Computed values

Crystal; Space group; Case; Method; Remark; Energy of formation [eV]
Sc14HfTi; Amm2; neutral Ti interstitial, 32-atom cell, from the pure elements; HSE; doubtful: it includes the strain energy of another functional's geometry; 0.95
CdSn6ZnO8; Pm; neutral Sn vacancy (site 2 of 6), 32-atom cell, from the pure elements; r²SCAN; doubtful: it includes the strain energy of another functional's geometry; 1.40
Ir2Ga; P2/m, #10; neutral interstitial H atom (H_{i}), 24-atom simulation cell, Ga-rich chemical potentials; MACE-MPA-0 (machine-learned potential); -; 0.50
CsIrS2; P63/mmc, #194; neutral vacant Cs site (VCs), supercell size: 32 atoms, reference: pure elements; r²SCAN; -; 1.53
palladium(II) selenite; -; neutral vacant Se site (VSe) in a sheet, supercell size: 40 atoms, reference: pure elements; GGA-PBEsol; -; 2.99
RuPtGa2; P4/mmm; neutral Ru vacancy, 32-atom cell, from the pure elements; r²SCAN; -; 0.73
SrNbO3; I4/mcm, #140; neutral vacant Nb site (VNb), supercell size: 30 atoms, reference: pure elements; MACE-MPA-0 (machine-learned potential); -; 2.20
Hg7SeTe6; Cm, #8; neutral vacant Te site (VTe) (site 1 of 6), supercell size: 42 atoms, reference: pure elements; LDA; doubtful: it includes the strain energy of another functional's geometry; 2.04
AgTeF6; Fm-3m; neutral Ag vacancy, 32-atom cell, from the pure elements; r²SCAN; doubtful; 0.55
ZrCoC; P-62m, #189; neutral C self-interstitial (C_{i}), supercell size: 27 atoms, reference: pure elements; HSE; doubtful: it includes the strain energy of another functional's geometry; 1.42
Ga6P3As2Sb; Pm, #6; neutral vacant Ga site (VGa) (site 1 of 6), supercell size: 24 atoms, reference: pure elements; r²SCAN+D3(BJ); doubtful; 4.04
Sc2Pt3Al; R-3m, #166; neutral Al on the Pt site (AlPt), supercell size: 24 atoms, reference: pure elements; MACE-MPA-0 (machine-learned potential); -; 0.58
Pd3AuP8; R-3, #148; neutral vacant Pd site (VPd), supercell size: 24 atoms, reference: pure elements; vdW-DF-C09; doubtful: it includes the strain energy of another functional's geometry; 3.93
Ti5MoZn4; P4/mmm, #123; neutral Zn on the Ti site (ZnTi) (site 2 of 3), supercell size: 40 atoms, reference: pure elements; HSE; doubtful: it includes the strain energy of another functional's geometry; 0.37
HfTiS4; P21/m; neutral S vacancy (next to 3 Ti), 36-atom cell, from the pure elements; N12; doubtful: it includes the strain energy of another functional's geometry; 1.18
HfTa3C2; P63/mmc; neutral O interstitial, 48-atom cell, from the pure elements; r²SCAN+rVV10; -; -5.02